- orthorhombic MgRhVO4 [Imma, No. 74], (121) face: DFT-r2SCAN adsorption energy of whole CH4 in r2SCAN -0.30 eV
- tetragonal VO(AsO4) (vanadyl arsenate) [P4/n, No. 85]: HSE06, intrinsic part, bands filled at 300 K spin Hall conductivity in HSE06 1 ħ/e S/cm, spin Hall conductivity in HSE06 with the spin along its own flow 0 ħ/e S/cm